Calculated properties

compound & space group & theory & calculated electronic band gap E$_{g}$ with SOC included [eV] \\
\hline
BiInPd$_{6}$ & P4/mmm & HSE06 & 0.00 \\
Pd$_{3}$CaTe & P2$_{1}$/m & r²SCAN & 0.00 \\